DFT results

Task: estimate the transition-state theory on ωB97M-V//r2SCAN+rVV10 with a CCSD(T) cluster correction result for the etch step (*N)2(*NH)Si(NH2) + HF(g) → (*N)2SiF(NH2)···*NH2 (HF adding across the Si-N back bond (to *NH), with a neighbouring group of the surface as the proton's relay) on β-Si3N4(0001) with 6.0 NH2 and 6.0 NH per nm² (1.50 nm² cell) (remark: r2SCAN+rVV10 missed its lab check on barriers).
Answer: log10 of the rate of crossing the barrier in s⁻¹ (from the gas at 1 Torr, per free site, 250 °C) -5.9, log10 of the rate of crossing the barrier in s⁻¹ (from the gas at 1 Torr, per free site, 600 °C) -2.7, log10 of the rate constant of crossing the barrier in s⁻¹ (from the adsorbed state, 25 °C) -12.0, log10 of the rate constant of crossing the barrier in s⁻¹ (from the adsorbed state, 250 °C) -1.6 and log10 of the rate constant of crossing the barrier in s⁻¹ (from the adsorbed state, 600 °C) 4.0

Task: estimate the r2SCAN meta-GGA result for a Zn atom (bonded to 4 O; 3.73 Å from the defect) at an O vacancy (charge 0; the missing O was bonded to 2 Ga and 1 Zn; nearest metals In at 2.1 Å, Zn at 2.1 Å, Ga at 2.2 Å, Ga at 2.9 Å and In at 3.2 Å) in amorphous InGaZnO4 (remark: such values missed their lab check; a learned potential made the glass; the sign means little, as η is near 1).
Answer: quadrupole coupling C_Q of ⁶⁷Zn -24.9 MHz and field-gradient asymmetry η 0.94

Task: estimate the r2SCAN+rVV10 result for a perovskite cell of 4 SrTiO3 units with 3 of its strontium atoms replaced by barium (lowest arrangement found, (111) film clamped to the lattice of SrRuO3, space group Pm) (remark: not checked against measurements; for one orientation of the dopants).
Answer: largest displacement of O from its ideal site 0.04 Å

Q: What does RPBE on r2SCAN geometries give for one impact of a neutral 4 eV Xe atom on adsorbate-free Pt(111) (incident angle 45° (0° = normal), undeflected path 1.40 Å from one Pt and 1.12 Å from a second, both in the topmost layer, sample at 0 K, frame with the highest force on the projectile) (remark: not checked against measurements; one trajectory, not a mean)?
A: The potential energy (relative to the slab at rest and the projectile far away) is 2.44 eV.